DFT (LDA) gives a neutral scandium-on-aluminum antisite in rhombohedral Sc$_2$MoAl$_3$ (space group R$\bar{3}$m, No. 166) (24-site supercell, all Δμ = 0 relative to the elemental phases) a defect formation energy of 1.44 eV.

DFT-r2SCAN gives a neutral vacancy on the gallium sublattice (site 3 of 4) in rhombohedral ordered Ga$_{0.5}$Al$_{0.5}$P$_{0.875}$As$_{0.125}$ (space group R3m, No. 160) (48-site supercell, all Δμ = 0 relative to the elemental phases) a defect formation energy of 4.92 eV.

r2SCAN+D3(BJ) predicts that a neutral vacancy on the cadmium sublattice (site 1 of 2) in monoclinic CdZn$_2$S$_3$ (space group Cm, No. 8) (36-site supercell, all Δμ = 0 relative to the elemental phases) has a defect formation energy of 4.16 eV.

DFT-PBEsol gives a neutral thallium-on-cesium antisite in rhombohedral CsTlO$_2$ (space group R$\bar{3}$m, No. 166) (28-site supercell, all Δμ = 0 relative to the elemental phases) a defect formation energy of 1.15 eV.

MS-PBEl predicts that neutral interstitial hydrogen in orthorhombic TiGeO$_4$ (space group Cmmm, No. 65) (24-site supercell, all Δμ = 0 relative to the elemental phases) (remark: doubtful: it includes the strain energy of another functional's geometry) has a defect formation energy of 0.81 eV.

DFT-r2SCAN predicts that a neutral vacancy on the oxygen sublattice (site 1 of 4) in monoclinic ZrVO$_4$ (space group C2/m, No. 12) (36-site supercell, all Δμ = 0 relative to the elemental phases) has a defect formation energy of 5.64 eV.

PET-OMat-S (machine-learned potential) predicts that a neutral vacancy on the magnesium sublattice (site 1 of 4) in tetragonal Mg$_7$CuO$_8$ (space group P4/mmm, No. 123) (32-site supercell, all Δμ = 0 relative to the elemental phases) has a defect formation energy of 5.22 eV.

DFT-r2SCAN gives a neutral vacancy on the arsenic sublattice (site 5 of 8) in monoclinic ordered In$_{0.625}$Al$_{0.375}$As (space group Cm, No. 8) (32-site supercell, all Δμ = 0 relative to the elemental phases) (remark: doubtful: it includes the strain energy of another functional's geometry) a defect formation energy of 3.29 eV.

DFT-PBEsol gives a neutral vacancy on the scandium sublattice (site 3 of 5) in tetragonal MgSc$_{14}$Hf (space group P4/mmm, No. 123) (32-site supercell, all Δμ = 0 relative to the elemental phases) a defect formation energy of 1.75 eV.

optPBE-vdW gives a neutral Si-on-Ge antisite in In2GeSiO7 (space group Cm) (44-atom cell, from the pure elements) (remark: doubtful: it includes the strain energy of another functional's geometry) a defect formation energy of -3.72 eV.

PET-OMat-S (machine-learned potential) predicts that a neutral Pd vacancy in Pd2Ag2Al (space group I4/mmm) (25-atom cell, from the pure elements) has a defect formation energy of 1.70 eV.

DFT-PBEsol predicts that a neutral vacancy on the platinum sublattice in triclinic Pt$_2$Au$_{13}$ (space group P$\bar{1}$, No. 2) (30-atom supercell, Au-rich conditions) has a defect formation energy of 0.67 eV.

GAM gives a neutral vacancy on the cobalt sublattice (next to 10 Co and 2 Rh) in tetragonal RhCo$_8$ (space group I4/mmm, No. 139) (27-atom supercell, Rh-rich conditions) (remark: doubtful: it includes the strain energy of another functional's geometry) a defect formation energy of 2.29 eV.

rVV10 gives a neutral tellurium-on-tin antisite (site 2 of 2) in rhombohedral Sn$_3$Te$_4$ (space group R$\bar{3}$m, No. 166) (28-atom supercell, Sn-rich conditions) (remark: doubtful) a defect formation energy of 1.12 eV.

DFT-PBEsol gives a neutral vacancy on the gallium sublattice (site 1 of 2) in orthorhombic ordered In$_{0.25}$Ga$_{0.75}$P$_{0.5}$As$_{0.5}$ (space group Amm2, No. 38) (32-site supercell, all Δμ = 0 relative to the elemental phases) (remark: doubtful) a defect formation energy of 3.41 eV.

TM gives a neutral vacancy on the vanadium sublattice in rhombohedral TiVO$_3$ (space group R32, No. 155) (40-site supercell, all Δμ = 0 relative to the elemental phases) (remark: doubtful: it includes the strain energy of another functional's geometry) a defect formation energy of 1.89 eV.

DFT-r2SCAN gives a neutral boron-on-gallium antisite (site 1 of 3) in trigonal GaBAs$_2$ (space group P3m1, No. 156) (48-site supercell, all Δμ = 0 relative to the elemental phases) a defect formation energy of 0.59 eV.

rVV10 gives a neutral vacancy on the tellurium sublattice (site 2 of 2) in orthorhombic ordered CoTeCl$_{0.5}$Br$_{0.5}$ (space group Pmm2, No. 25) (24-site supercell, all Δμ = 0 relative to the elemental phases) a defect formation energy of 1.77 eV.

WC predicts that a neutral platinum-on-silicon antisite (site 1 of 3) in tetragonal Ca$_2$PtPd$_3$Si$_4$ (space group P$\bar{4}$m2, No. 115) (40-site supercell, all Δμ = 0 relative to the elemental phases) (remark: doubtful: it includes the strain energy of another functional's geometry) has a defect formation energy of 0.23 eV.

PET-OMAD-S (machine-learned potential) predicts that a neutral vacancy on the nitrogen sublattice in rhombohedral Ga$_2$NAs (space group R3m, No. 160) (28-site supercell, all Δμ = 0 relative to the elemental phases) has a defect formation energy of 0.52 eV.

PET-OMat-S (machine-learned potential) predicts that a neutral niobium-on-tantalum antisite (site 2 of 3) in orthorhombic Ta$_6$NbWC$_8$ (space group Immm, No. 71) (32-site supercell, all Δμ = 0 relative to the elemental phases) has a defect formation energy of 0.20 eV.

PET-OMat-S (machine-learned potential) predicts that neutral interstitial cobalt in tetragonal UCoGa$_5$ (space group P4/mmm, No. 123) (28-site supercell, all Δμ = 0 relative to the elemental phases) has a defect formation energy of 0.72 eV.

DFT-HSE06 predicts that a neutral Ne interstitial in K4Ta3BiO12 (space group Im-3m) (40-atom cell, from the pure elements) (remark: doubtful: it includes the strain energy of another functional's geometry) has a defect formation energy of 3.33 eV.

DFT-PBEsol predicts that a neutral vacancy on the niobium sublattice (next to 12 Fe and 4 Nb) in trigonal YNb$_3$Fe$_8$ (space group P3m1, No. 156) (36-site supercell, all Δμ = 0 relative to the elemental phases) has a defect formation energy of 2.78 eV.